Q: What does r2SCAN+rVV10 give for C18H14N2O4Zn (space group C2/c)?
A: The B/G ratio is 1.99, the longitudinal wave velocity is 2.91 km/s, the transverse speed of sound is 1.59 km/s, the v$_m$ is 1.78 km/s, the θ$_D$ is 243 K and the amorphous limit of the lattice thermal conductivity is 0.71 W m-1 K-1.

Task: estimate the r2SCAN result for Ca$_2$Ru$_3$RhSi$_4$ (space group P$\bar{4}$m2, no. 115) (remark: metallic, and in good metals electrons carry most of the heat).
Answer: B/G ratio 1.66, longitudinal wave velocity 6.23 km/s, transverse speed of sound 3.60 km/s, v$_m$ 4.00 km/s, θ$_D$ 465 K and amorphous limit of the lattice thermal conductivity 1.1 W m-1 K-1